Ta4Cr3 in P6/mmm, neutral Cr vacancy, 28-atom cell, Cr-rich
functional: DFT-HSE06
remark: doubtful: it includes the strain energy of another functional's geometry
formation energy: 2.96 eV

HgMgTe2 in I-42d, As_Te, site fraction 1/20
functional: r2SCAN+SOC
remark: doubtful: it includes the strain energy of another functional's geometry
substitution energy: 1.40 eV

Hg3CdO4 in Pm
functional: r2SCAN+D3(BJ)
hole mass (harmonic mean over directions): 1.153 m_e
median energy of the optical transitions: 5.069 eV

AlCr4V in F-43m
functional: DFT-r2SCAN
lattice constant a: 6.676 Å

Li4Pb2SnGeS4Se4 in P2
functional: AM05
hole mass (harmonic mean over directions): 0.580 m_e

SnSc2MgO6, (10-10) slab, ~9 Å thick, indexed on the ordered crystal's axes, outermost Sc replaced by Ga
functional: DFT-r2SCAN
theoretical band gap: 1.52 eV

zinc-blende beryllium monosulfide, Te_Be, site fraction 1/27
functional: rev-vdW-DF2
remark: doubtful: it includes the strain energy of another functional's geometry
substitution energy: 6.48 eV

beta-HgS in F-43m, Mn substituting for Hg, 1 in 16
functional: PET-OMat-S+D3(BJ) (machine-learned potential)
substitution energy: -0.98 eV

Co2ZrHf3 (110) in Pmc2_1, film thickness 3.8 Å
functional: HISS
density of states within about 0.2 eV of the Fermi level: 0.925 states/eV per atom

Nb4SiBi2 (101) in I4/mcm, film thickness 11.1 Å
functional: DFT-r2SCAN
density of states within about 0.2 eV of the Fermi level: 0.699 states/eV per atom

CdP2 (cadmium diphosphide) in Pna2_1, Mg_Cd, site fraction 1/8
functional: DFT-HSE06
theoretical widest gap near the Fermi level: 2.084 eV
theoretical gap between filled and empty levels: 2.084 eV
measured: undoped CdP2 (phase not stated): band gap = 2.02 eV

MAX-phase AlTi2N, Na_Al, site fraction 1/8
functional: DFT-r2SCAN
density of states within about 0.4 eV of the Fermi level: 0.496 states/eV per atom

VGe2 (vanadium digermanide) in I4/mmm, (100) facet, film thickness 4.9 Å
functional: DFT-r2SCAN
surface energy: 1.62 J/m2

SnGeSb4Te8 in C2/m, sheet, 1 layer
functional: HSE06@PBE
electron affinity: 3.98 eV

TiMoTe4 in P-3m1
functional: r2SCAN+rVV10
density of states within about 0.4 eV of the Fermi level: 0.295 states/eV per atom

CaMnRuSi2 in I-4m2, Ge substituting for Si, 1 in 10
functional: r2SCAN+rVV10
density of states within about 0.4 eV of the Fermi level: 0.450 states/eV per atom
spin polarisation near the Fermi level: -13.56 %
net spin moment of the cell: 13.91 μB
largest spin moment on one atom: 3.226 μB